First-principles data

| formula | case | method | remark | result |
|---|---|---|---|---|
| B-substituted SiGe (F-43m, 3.7% B occupancy on the Si site, 8.7×10²⁰ cm⁻³) | ordered alloy phase, periodic dopants in the neutral charge state, undoped r2SCAN lattice vectors, spin-orbit effects omitted | TASK on r2SCAN geometries | not checked against measurements | free-hole density normalized to the dopant density (p/N_dop) 1 |
| aluminum-doped 3C-SiC (F-43m) with [Al_Si] = 7.6×10²⁰ cm⁻³ (1.56% of that sublattice) | periodic neutral impurities, r2SCAN lattice of the undoped host, spin-orbit coupling neglected | r²SCAN | not checked against measurements | free-hole density normalized to the dopant density (p/N_dop) 1 |
| 2H-MoSe₂ (P63/mmc) with 12.5% of the Mo atoms replaced by Ta (2.0×10²¹ cm⁻³) | bulk layered compound, periodic impurities in the neutral charge state, lattice vectors from r2SCAN+rVV10 before doping, SOC off | r2SCAN on r2SCAN+rVV10 geometries | not checked against measurements | free-hole density normalized to the dopant density (p/N_dop) 1 |
| Al-substituted SiGe (F-43m, 0.926% Al occupancy on the Si site, 2.2×10²⁰ cm⁻³) | ordered alloy phase, periodic dopants in the neutral charge state, undoped r2SCAN lattice vectors, spin-orbit effects omitted | LAK on r2SCAN geometries | not checked against measurements | free-hole density normalized to the dopant density (p/N_dop) 1 |
| InAs (F-43m) with Mg on 6.25% of the In sites (1.1×10²¹ cm⁻³) | periodic array of neutral dopants, at the undoped r2SCAN+rVV10 lattice, no spin-orbit coupling | HSE06 on r2SCAN geometries | not checked against measurements | free-hole density normalized to the dopant density (p/N_dop) 1; calculated bandgap of the undoped material 0.377 eV |
| Zn-substituted InAs (F-43m, 3.12% Zn occupancy on the In site, 5.6×10²⁰ cm⁻³) | ordered neutral dopants, r2SCAN+rVV10 lattice parameters of the pristine host, spin-orbit coupling neglected | r²SCAN | not checked against measurements | free-hole density normalized to the dopant density (p/N_dop) 1 |
| P-doped 2H-WS₂ (P63/mmc) with 1.56% of S sites substituted (5.7×10²⁰ cm⁻³) | bulk layered compound, periodic impurities in the neutral charge state, lattice vectors from r2SCAN+rVV10 before doping, SOC off | TASK on r2SCAN+rVV10 geometries | not checked against measurements | free-hole density normalized to the dopant density (p/N_dop) 1 |
| F-43m phase of GaAs with C-for-As substitution at 6.25% of the As positions (doping level 1.4×10²¹ cm⁻³) | periodic neutral impurities, r2SCAN lattice of the undoped host, spin-orbit coupling neglected | LAK on r2SCAN geometries | not checked against measurements | free-hole density normalized to the dopant density (p/N_dop) 1 |